Calculated properties

clean NiSi(010) (Pnma setting, b the shortest axis), Cl atom (in Cl3Nb; bonded to Nb, and to Si of the surface; Cl-Nb 2.91 Å, Cl-surface Si 2.13 Å) of reacted NbCl5 (split into Cl3Nb (on Ni and Si), Cl (on Si) and Cl (on Ni and Si)), coverage 0.89 per nm²
functional: r2SCAN+rVV10
remark: the thin slab distorts; the surface is metastable, as it has a lower form; other products may be lower
vertical distance above the highest heavy atom of the adsorbate-free surface: 2.0 Å

adsorbate-free Al(111), O atom (bonded to C and Si; O-C 1.47 Å, O-Si 1.66 Å) of intact adsorbed Si(OEt)4, coverage 0.91 per nm²
functional: r2SCAN+rVV10
vertical distance above the highest heavy atom of the adsorbate-free surface: 2.5 Å

GaN(10-10), with one NH2 on each top Ga and one H on each top N, Cl atom (bonded to Mo; Cl-Mo 2.32 Å) of intact adsorbed MoO2Cl2, coverage 1.01 per nm²
functional: r2SCAN+rVV10
vertical distance above the highest heavy atom of the adsorbate-free surface: 3.0 Å

bare wurtzite ZnO(10-10), Cl atom (in Cl3Si; bonded to Si; Cl-Si 2.07 Å; one of 2 alike) of the adsorbed product of the step Si2Cl6 → SiCl3* + SiCl3* (SiCl3 = trichlorosilyl), coverage 0.75 per nm²
functional: r2SCAN+rVV10
remark: the product may have lower forms
vertical distance above the highest heavy atom of the adsorbate-free surface: 2.7 Å